Formula; Space group; Theory; Volume [Å³/atom]
cubic intermetallic TiZrMo4; F-43m; MS2; 17.4
TaMo2S5Se; P3m1; vdW-DF2; 21.0